HSE06 predicts that Sc2AgSi2 (P4/mbm) (remark: without LO-TO splitting) has a top zone-centre optical mode of 434 cm^-1.